Computed values

With MS-B86bl, we obtain for ε-indium sulphide (-1% axial strain in the [11-20] direction) a computed electronic band gap of 0.92 eV. Experimentally, unstrained In2S3 (β, I41/amd) has a band gap of 2.1 eV (indirect).

With BEEF-vdW, we obtain for orthorhombic Nb<sub>3</sub>Zr<sub>2</sub>W<sub>3</sub> [Immm] (shear strain of +3.6% between the [100] and [001] directions) a computed electronic band gap of 0.00 eV.

Calculations on Cd4SeTeS2 [Amm2] (-0.8% biaxial strain in the (100) plane) with HSE06@PBE yield a computed electronic band gap of 1.14 eV.

Calculations on trigonal Ga<sub>5</sub>B<sub>3</sub>N<sub>7</sub>As [P3m1] with HSE12s yield a computed electronic band gap of 0.00 eV.

Calculations on monoclinic Pd<sub>3</sub>Au<sub>2</sub>Ga<sub>2</sub> [C2/m] with HSE12s yield a computed electronic band gap of 0.00 eV.

Calculations on MnFe3Co2Ni4 [Pmm2] with HSE06 yield a computed electronic band gap of 0.00 eV.

With evGW@r2SCAN, we obtain for ZrMoWO8 [Cm] a computed electronic band gap of 5.50 eV.

Calculations on Al4SeS3 [P1] (on the lattice of Ga4SeS3) with LDA yield a computed electronic band gap of 1.02 eV.